Computed values

P63/mmc Mg (10-10) covered by P4132 Nb3Al2C (100) was studied in r²SCAN+rVV10, where its interfacial work of separation equals 2.41 J/m², its shortest interfacial contact distance equals 2.15 Å and its contact potential difference equals 0.393 eV.